First-principles data

With DFT-r2SCAN, we obtain for orthorhombic FeCo6Ni5 in Immm, no. 71 a net spin moment of 1.46 μ_B/atom. Calculations on trigonal BaIrPtO6 in P312, no. 149 with SCAN yield a net spin moment of 0.33 μ_B/atom. Calculations on tetragonal MnCoSn4(100) surface in I422, no. 97 (12.9 Å film) with WC yield a net spin moment of 0.52 μ_B/atom. With DFT-HSE06, we obtain for trigonal Ru2Co(0001) surface in P-3m1, no. 164 (12.6 Å film) a net spin moment of 1.39 μ_B/atom.